Compound, Symmetry, System, Functional, Remark, Result
Pt₅Mg₂Ge, "Cmmm, no. 65", -, DFT (r2SCAN), -, atomic volume 15.1 A^3/atom
NbTa₁₁N₁₂ (213̄1) surface, "R32, no. 155", -, DFT (r2SCAN), -, specific surface energy 3.34 J/m²
Mo₃GaTe₃ (101̄0) surface, "P6₃/m, no. 176", -, r2SCAN+rVV10, -, work function 4.16 eV
Co₂Y₂Si₂C, "C2/m, no. 12", -, DFT (r2SCAN), -, mass density 5.65 g/cc; decomposition energy (negative if stable) 1 meV per atom; cohesive energy Ec 5.63 eV per atom; density of states at the Fermi level 0.50 per eV per atom
FeReZr, "Amm2, no. 38", -, DFT (r2SCAN), -, shear modulus G 78 GPa; Young modulus 206 GPa
Ta₄SiTe₄ (100) surface, "Pbam, no. 55", -, the study of adsorption in BEEF-vdW (on RPBE's structures), -, BEEF-vdW ensemble spread of the H* binding energy 0.08 eV
CuMg2AlSe4, I-42m, -, hybrid DFT (HSE06), -, calculated direct band gap 2.71 eV; mass density 3.91 g/cc; decomposition energy (negative if stable) 14 meV per atom
LaBO3, Pnma, "neutral La vacancy, La-rich", DFT (r2SCAN), -, defect formation enthalpy ΔHf 15.28 eV
weberite-type NbPr₃O₇, -, -, DFT (r2SCAN), 4f levels left out, calculated E_gap 3.29 eV
ThSr₂O₄, "Pbam, no. 55", -, DFT (r2SCAN), -, ΔEf -3.47 eV per atom
Ni₂YSi (110) surface, "Pnma, no. 62", spin-unpolarized, DFT (r2SCAN), -, work function 3.59 eV
MoVKO₆ (210) surface, "Pnma, no. 62", -, DFT (r2SCAN), -, specific surface energy 0.36 J/m²
TaZr₇Hf₈O₃₂, "P1, no. 1", -, DFT (r2SCAN), -, ΔEf -3.68 eV per atom
Zr₄SiC₂ (101̄1) surface, "P6₃/mmc, no. 194", -, DFT (r2SCAN), -, work function 3.23 eV
Hf₄AlN₃, "P6₃/mmc, no. 194", "face: (0 0 1), rich: N", DFT (r2SCAN), -, minimum surface energy among (001) terminations at the N-rich end of the chemical potential range 2.24 J/m²; WF of the (001) termination with the lowest surface energy at the N-rich chemical potential limit 4.09 eV
ZnMg₂P₂, "P3m1, no. 156", -, hybrid DFT (HSE06), -, ΔEf -0.61 eV per atom